Calculated properties

With PET-OMat-S (machine-learned potential), we obtain for CoAgAl5 in #160 a Hill-averaged shear modulus GH of 39.30 GPa, an E_Hill of 103.7 GPa, an elastic stiffness constant C11 of 137.1 GPa, an elastic stiffness constant C12 of 67.58 GPa, an elastic stiffness constant C13 of 71.16 GPa and an elastic stiffness constant C33 of 175.2 GPa.
With r2SCAN, we obtain for TaPb2 in #70 (+1% uniaxial strain along [010]) a density of states within about 0.4 eV of the Fermi energy of 0.514 states/eV per atom, an E_strained − E_unstrained of 1.019 meV/atom and a uniaxial stress (tension positive) of 1.216 GPa.
With HSE06, we obtain for chalcopyrite CdGeAs2 in #122 (at 0.5 GPa) a calculated energy band gap of 0.53 eV. When CdGeAs2 (I-42d) at ambient pressure is measured, the band gap is 0.53 eV.
With LDA, we obtain for Tl2TeCl4Br2 in #139 an atomic volume of 26.9 Å^3/atom.
With PBEsol, we obtain for Ti4InN2S in P-6m2 (+2.4% biaxial strain in the (11-20) plane) an atomic volume of 13.3 Å^3/atom.
With PET-MAD-S 1.6 (machine-learned potential), we obtain for Mg2CdZnSe4 in #8 a bulk modulus K of 51 GPa.
With r2SCAN, we obtain for WCu12 in #204 a ΔEf of 0.30 eV per atom.
Calculations on HfTa6P4 in #187 with PBEsol (remark: doubtful: the cell is unstable against strain in DFT) yield an elastic stiffness constant C11 of 59.41 GPa, an elastic stiffness constant C12 of 480.5 GPa, an elastic stiffness constant C13 of 151.0 GPa, an elastic stiffness constant C33 of 313.4 GPa and an elastic stiffness constant C44 of 101.9 GPa.
Calculations on MoCo5Al2 in R-3m with LDA (remark: doubtful: it includes the strain energy of another functional's geometry) yield a ΔEf of -0.15 eV per atom.
Calculations on Cs4HClBr2 in #10 with PBEsol yield a Hill-averaged shear modulus GH of 6.01 GPa, an E_Hill of 15.44 GPa, a ν (Hill average) of 0.285, an isotropic aggregate VP of 2.352 km s⁻¹ and a transverse elastic wave velocity in the polycrystal of 1.289 km s⁻¹.
With mBEEF, we obtain for BaSrTa2O6 in #123 an atomic volume of 13.4 Å^3/atom.
With r2SCAN, we obtain for Al8Pb in I4/mmm a volumetric mass density of 4.369 g/cm3, a mean nearest-neighbor separation of 2.786 Å, a lattice parameter a of 8.947 Å, a length of lattice vector c of 4.017 Å and an average nearest-neighbor distance at the 12-coordinate Pb site of 3.039 Å.